We ran DFT-LDA on a two-dimensional (2D) nanosheet of CrSe2 (chromium diselenide) (remark: not the ground state) and found that its average DOS within approximately ±0.2 eV of the Fermi level is 1.006 states/eV per atom, its spin polarisation near the Fermi level is 81.57 % and its maximum site-projected spin moment is 2.131 Bohr magnetons.
We ran PW91 on cubic Zn3P2 (zinc phosphide) [Pn-3m, no. 224] (remark: doubtful) and found that its average DOS within approximately ±0.2 eV of the Fermi level is 0.125 states/eV per atom.
We ran DFT (PBE) on rhombohedral Zr3CN [R3c, no. 161] (+1% (10-10) biaxial strain) and found that its average DOS within approximately ±0.2 eV of the Fermi level is 0.774 states/eV per atom, its strain energy per atom is 2.854 meV atom⁻¹ and its mean in-plane stress (negative in compression) is 3.061 GPa.
We ran PW91 on monoclinic Fe2Co2Pd3Ni [P2/m, no. 10] and found that its average DOS within approximately ±0.2 eV of the Fermi level is 0.896 states/eV per atom, its spin polarisation near the Fermi level is -69.91 % and its maximum site-projected spin moment is 3.063 Bohr magnetons.
When orthorhombic Pb2Zn2SeTe3 [Pmmm, no. 47] is calculated with DFT (PBE), the average DOS within approximately ±0.2 eV of the Fermi level is 0.294 states/eV per atom.
We ran DFT (PBE) on hexagonal TaAs (tantalum arsenide) [P6_3mc, no. 186] and found that its average DOS within approximately ±0.2 eV of the Fermi level is 1.170 states/eV per atom and its average Fermi velocity is 3.656 10⁵ m/s.
When rhombohedral Au4Zn [R-3m, no. 166] (ε_biax = +2.4% in the (0001) plane, all other strains zero) is calculated with DFT (PBE) (remark: doubtful), the average DOS within approximately ±0.2 eV of the Fermi level is 0.323 states/eV per atom and the strain energy per atom is 15.91 meV atom⁻¹.
We ran DFT (PBE) on ZrNbC2 [R-3m] and found that its average DOS within approximately ±0.2 eV of the Fermi level is 0.322 states/eV per atom and its average Fermi velocity is 6.241 10⁵ m/s.
When monoclinic TaWGe2Si2 [C2, no. 5] is calculated with DFT (r2SCAN), the average DOS within approximately ±0.2 eV of the Fermi level is 0.355 states/eV per atom.
When tetragonal CuSe (copper(II) selenide) [P4/nmm, no. 129] is calculated with PBE+SOC, the average DOS within approximately ±0.2 eV of the Fermi level is 0.682 states/eV per atom.
When orthorhombic CoZrSi2 [Pmn2_1, no. 31] is calculated with DFT-LDA, the average DOS within approximately ±0.2 eV of the Fermi level is 0.439 states/eV per atom.
When rhombohedral PtPdCo4 [R-3m, no. 166] is calculated with WC, the average DOS within approximately ±0.2 eV of the Fermi level is 1.144 states/eV per atom, the spin polarisation near the Fermi level is -58.61 % and the maximum site-projected spin moment is 1.909 Bohr magnetons.
When cubic TaC (tantalum carbide) [F-43m, no. 216] is calculated with WC, the average DOS within approximately ±0.2 eV of the Fermi level is 0.365 states/eV per atom, the average Fermi velocity is 6.870 10⁵ m/s, the polycrystalline shear modulus in the Voigt-Reuss-Hill approximation is 82.06 GPa, the polycrystalline Young's modulus (Hill) is 220.6 GPa, the c11 is 335.7 GPa and the c12 is 185.9 GPa. Experiment gives TaC (B1, Fm-3m) a shear modulus of 220 GPa (300 K). Experiment gives TaC (Fm-3m) a Young's modulus of 550 GPa.
We ran rVV10 on CuSn2ZnO4 [P4mm] (at 6 GPa) and found that its average DOS within approximately ±0.2 eV of the Fermi level is 0.227 states/eV per atom.
We ran DFT (PBE) on orthorhombic Hf3P2Se2S [Amm2, no. 38] (external pressure of 4.5 GPa) (remark: doubtful) and found that its average DOS within approximately ±0.2 eV of the Fermi level is 0.170 states/eV per atom.
We ran revTPSS on cubic Ag2HgSn [F-43m, no. 216] and found that its average DOS within approximately ±0.2 eV of the Fermi level is 0.408 states/eV per atom and its average Fermi velocity is 9.745 10⁵ m/s.